Computed values

With r2SCAN+rVV10, we obtain for an N atom (in C8H24N4Ta; bonded to 2 C and Ta; N-C 1.44 to 1.45 Å, N-Ta 2.04 Å; one of 2 alike) of reacted Ta(NMe2)5 (split into C8H24FN4Ta (with F from the slab, with no bond to the surface) and C2H6N (on Si)) on F-covered Si(100)-p(2×1) with all dimers doubly occupied (one F per dimer Si) (0.85 nm⁻² coverage) (remark: other products may be lower) a height above the adsorbate-free surface's top heavy atom of 3.1 Å. Calculations on a Cl atom (bonded to Sn, and to Hf of the surface; Cl-Sn 2.57 Å, Cl-surface Hf 2.64 Å) of intact adsorbed SnCl4 on hydroxyl-covered monoclinic HfO₂(1̄11) with OH densities of 2.3 nm⁻² (terminal) and 2.3 nm⁻² (bridging) (0.76 nm⁻² coverage) with r2SCAN+rVV10 (remark: a bond of the surface opens) yield a height above the adsorbate-free surface's top heavy atom of 1.0 Å. Calculations on a Si atom (bonded to 3 C and N; Si-C 1.86 to 1.88 Å, Si-N 1.88 Å) of intact adsorbed SiMe3(NHSiMe3) on bare β-Si3N4(0001) (coverage 0.67 per nm²) with r2SCAN+rVV10 (remark: the surface is metastable, as it has a lower form; at best metastable, as a reacted form is lower) yield a height above the adsorbate-free surface's top heavy atom of 2.4 Å. Calculations on a Ru atom (bonded to H and 6 C, and to 2 Si and Ni of the surface) of intact adsorbed RuCp2 on bare (010) surface of NiSi (space group Pnma, b < a and b < c) (0.89 nm⁻² coverage) with r2SCAN+rVV10 (remark: the thin slab distorts; the surface is metastable, as it has a lower form; partly dissociated, with a bond stretched by over 18%) yield a height above the adsorbate-free surface's top heavy atom of 1.6 Å. Calculations on a Hf atom (in C7H12HfNO; bonded to O, N and 5 C, and to 3 O of the surface) of the adsorbed product of the step O-Hf(C5H5)(NMe2)2* + H2O → O-Hf(C5H5)(NMe2)(OH)* + HNMe2 (earlier: HfCp(NMe2)3 binds at O-H and loses NMe2 as HNMe2) on OH-terminated m-ZrO₂(001) (7.5 bridging OH nm⁻²) (0.93 nm⁻² coverage) with r2SCAN+rVV10 (remark: the product may have lower forms) yield a height above the adsorbate-free surface's top heavy atom of 1.1 Å. Calculations on an O atom (bonded to C and Si, and to Ta of the surface; O-C 1.44 Å, O-Si 1.70 Å, O-surface Ta 2.23 Å) of intact adsorbed Si(OEt)4 on clean cubic TaN(100) in a distorted geometry (0.65 nm⁻² coverage) with r2SCAN+rVV10 (remark: the thin slab distorts; the surface is metastable, as it has a lower form) yield a height above the adsorbate-free surface's top heavy atom of 1.6 Å.